Calculated properties

compound	space group	system	theory	remark	result
molybdenite (molybdenum disulfide)	P63/mmc	Ir incorporated on the Mo sublattice	DD-RSH-CAM	spin-orbit coupling matters here, and is left out; less sure for a partly filled d or f shell	(+1/0) level relative to the valence band maximum 0.46 eV; (+1/0) level's depth below the conduction band minimum 1.01 eV; (0/-1) level relative to the valence band maximum 0.79 eV; (0/-1) level's depth below the conduction band minimum 0.67 eV
ZnInGaO4 (indium gallium zinc oxide)	R3m	Fe incorporated on the Ga sublattice	DFT-HSE06	less sure for a partly filled d or f shell; the host's gap may be too narrow; this method missed its lab check	(+1/0) level relative to the valence band maximum 0.75 eV; (+1/0) level's depth below the conduction band minimum 2.28 eV
cristobalite-like GeSe2	I-42d	interstitial C	G0W0@r²SCAN + r²SCAN+rVV10 relaxation energies	a lower state may be missing; not converged with the cell's size; not checked against measurements	(0/-1) level relative to the valence band maximum 2.11 eV
S_Zr defect in a free-standing 1T-ZrS2 monolayer	-	-	DFT-HSE06	the defect holds the carrier little better than the perfect sheet does; the carrier is lower when delocalised; one charge is never the lowest in HSE06 (negative U); such values missed their lab check	(+1/0) level relative to the valence band maximum -0.22 eV; (+1/0) level's depth below the conduction band minimum 2.27 eV; position of the +1/0 defect transition level relative to E_vac -7.33 eV
Ru on Pt's site in free-standing monolayer 1T-PtS2	-	-	DFT-HSE06	such values missed their lab check	(0/-1) level relative to the valence band maximum 1.43 eV; (0/-1) level's depth below the conduction band minimum 1.26 eV; position of the 0/-1 defect transition level relative to E_vac -5.59 eV
sapphire (alumina)	-	Ru incorporated on the Al sublattice, net magnetization 1 μB (q = -2), 2 μB (q = -3), metastable geometry for q = -2	DFT-r2SCAN	one charge is never the lowest (negative U); this method missed its lab check	(-2/-3) level relative to the valence band maximum 6.39 eV; (-2/-3) level's depth below the conduction band minimum 0.76 eV
Co_W–H_ad complex in free-standing monolayer 2H-WS2	-	-	r²SCAN+rVV10	such values missed their lab check	(-1/-2) level relative to the valence band maximum 2.38 eV; (-1/-2) level's depth below the conduction band minimum -0.41 eV; position of the -1/-2 defect transition level relative to E_vac -3.57 eV
beta-silicon nitride	-	O incorporated on the N sublattice, nitrogen site having 3 silicon neighbours, mean distance 1.73 Å, excess of spin-up over spin-down worth 0 μB at charge +1 and 1 μB at charge 0	DD-r²SCAN	one charge is never the lowest (negative U)	(+1/0) level relative to the valence band maximum 4.62 eV; (+1/0) level's depth below the conduction band minimum 2.33 eV